Calculated properties

Q: What does GW (G0W0@r2SCAN) give for BaTi₂O₅ in Pnma, #62 (biaxial ε∥ = +0.75%, (100) plane)?
A: The calculated min. direct gap is 5.026 eV.